Simulation summary

SnGe2O6 (P42/mnm, no. 136) was studied in DFT (r2SCAN), where its heat of formation equals -1.8 eV atom⁻¹.
Within DFT (r2SCAN), the (10-14) surface of CsInO2 (R-3m) is found to have an ionization potential (IP) of 3.6 eV.
Ge16O (Cm, no. 8) (treated as non-magnetic) was studied in DFT (r2SCAN), where its heat of formation equals -0.1 eV atom⁻¹.
Within r2SCAN+rVV10, In4CdAs4Te (P-3m1, no. 164) is found to have an average volume per atom of 29 Å3/atom.
Within HSEsol, ScS2H (I41md, no. 109) is found to have an average volume per atom of 19 Å3/atom.
Within DFT (r2SCAN), CsSr3Nb8O16 (cesium strontium niobium oxide) (Pm, no. 6) is found to have an average volume per atom of 14 Å3/atom.
The (111) surface plane of PbLaS (lead lanthanum sulfide) (Pmmn, no. 59) was studied in r2SCAN+rVV10, where its surface energy σ equals 0.7 J/m2.
Mo2Ni3Ge (molybdenum nickel germanide) (P63/mmc, no. 194) was studied in DFT (r2SCAN), where its shear modulus G equals 125 GPa and its Young's modulus E equals 322 GPa.
BaW3N6 (barium tungsten nitride) (P-62m, no. 189) was studied in DFT (r2SCAN), where its heat of formation equals -0.4 eV atom⁻¹.
Within DFT (r2SCAN), the (001) surface plane of Ba2Cd3O5 (barium cadmium oxide) (C2/m, no. 12) is found to have a surface energy σ of 0.8 J/m2.
Within DFT (r2SCAN), Zr3ScC3Br2 (P2/m, no. 10) is found to have a magnetic moment of 0.0 Bohr magnetons per atom.
Within RPBE, the (10-10) surface of Ir3Pd13Sb16 (P-3m1) is found to have an E_ads(H) from RPBE of -0.26 eV, an E_ads(S) from RPBE of -0.25 eV and a RPBE adsorption energy difference E_ads(H) − E_ads(S) of -0.01 eV.
A H_{i} center in ZrTa2O7 (zirconium tantalum oxide) (Pnna, no. 52) was studied in r2SCAN, against HSE06's band edges, where its depth of the donor charge transition level from the CBM equals 0.47 eV, its distance of the deepest charge transition level from the closer band edge equals 0.47 eV, its acceptor level position above Ev equals 4.01 eV and its ΔE_form(H_i, q = +1, EF = E_VBM) for a H2 gas reservoir equals -2.43 eV.
Within DFT (r2SCAN), Zr8Pb5C6 (P2/m) is found to have an average volume per atom of 19 Å3/atom.
Within hybrid DFT (HSE06), In32P31I (P-43m, no. 215) is found to have a calculated Eg of 0.0 eV.
Within DFT (r2SCAN), LiBeSnPN4 (Pc) is found to have a bulk modulus B of 164 GPa.
LiV3O4 (lithium vanadium oxide) (Pm-3m, no. 221) (face: (3 1 0)) was studied in DFT (r2SCAN), where its Wulff-averaged surface energy equals 1.26 J/m2, its flatness of the minimum-surface-energy crystal shape equals 1, its elongation of the crystal's equilibrium form equals 1 and its formation energy of a 5-nanometer particle equals -2.284 eV atom⁻¹.
Within DFT (r2SCAN), Ba5LaTh25P32 (barium lanthanum thorium phosphide) (P2/m, no. 10) is found to have a mass per unit volume of 7.40 g/cm^3, a decomposition energy ΔEd (compound minus competing phases) of 39 meV atom⁻¹, an atomisation energy per atom of 5.95 eV atom⁻¹ and a total DOS at the Fermi energy of 0.40 per eV per atom.
Within DFT (r2SCAN), SrCa2Al6C6 (strontium calcium aluminum carbide) (P-31m, no. 162) is found to have a mass per unit volume of 3.32 g/cm^3, a decomposition energy ΔEd (compound minus competing phases) of 11 meV atom⁻¹ and an atomisation energy per atom of 5.18 eV atom⁻¹.
Within DFT (r2SCAN), Ir23Ge3O3 (P-1, no. 2) is found to have a magnetic moment of 0.0 Bohr magnetons per atom.
Within r2SCAN+rVV10, without spin-orbit coupling, at 300 K, anorpiment (arsenious sulfide) (P-1, no. 2) is found to have an electron density-of-states effective mass of 2.06 m_0 and a hole density-of-states effective mass of 1.65 m_0.
Within r2SCAN+rVV10, YLiGeSe4 (011) (Pnma, no. 62) (remark: may be polar) is found to have a surface energy σ of 0.5 J/m2.
Within DFT (r2SCAN), Hf2ReIr (P4/mmm) is found to have a heat of formation of -0.8 eV atom⁻¹.
Mo6NdAs2S6 (11-20) (R-3, no. 148) was studied in RPBE, where its ΔE_ads of undissociated H2 at the RPBE level equals -0.23 eV.
Within hybrid DFT (HSE06), GaAgSi3H2Br3 (C2/m, no. 12) (carriers: holes) is found to have a mh* in the lightest direction (HSE06) of 0.36 m_0, an assured hole density-of-states effective mass (HSE06) of 1.22 m_0, a p-type Fermi surface complexity factor calculated with the HSE06 hybrid functional of 3.1, an assured hole Fermi surface complexity factor (HSE06) of 3.1 and a min[E_VB1(k) − E_VB2(k)] for the top two valence bands near the VBM (HSE06) of 0.04 eV.
Within DFT (r2SCAN), the (201) surface plane of WP3 (tungsten phosphide) (Pnma, no. 62) is found to have a work function φ of 5.2 eV.
SrK2TeI2 (Ibam, no. 72) was studied in DFT (r2SCAN), where its magnetic moment equals 0.0 Bohr magnetons per atom.
MgHf5N6 (magnesium hafnium nitride) (C2/m, no. 12) was studied in DFT (r2SCAN), where its bulk modulus B equals 261 GPa.
Within DFT (r2SCAN), Ga3F8 (gallium fluoride) (C2/m, no. 12) is found to have a mass per unit volume of 3.83 g/cm^3, a decomposition energy ΔEd (compound minus competing phases) of 29 meV atom⁻¹ and an atomisation energy per atom of 4.16 eV atom⁻¹.
BaZn3O4 (P3121) was studied in r2SCAN+rVV10, where its shear modulus G equals 46 GPa and its Young's modulus E equals 123 GPa.
NiRhIr2Pt2 (P2/m) was studied in DFT-LDA, where its heat of formation equals 0.0 eV atom⁻¹.
Within DFT (r2SCAN), Sc4Pt5 intermetallic (P4/m, no. 83) is found to have an average volume per atom of 18 Å3/atom.